Simulation summary

r²SCAN run on Hf5Mn4Ag [P4/mmm] finished: theoretical Eg = 0.00 eV
HSE run on CsCdRhF6 [No. 74] finished: theoretical Eg = 3.36 eV